MgTeO$_4$ in P2$_1$/c; DFT (r2SCAN); bulk modulus 148 GPa
Sc$_2$Ti$_2$O$_7$ in C2/m; DFT (r2SCAN); bulk modulus 147 GPa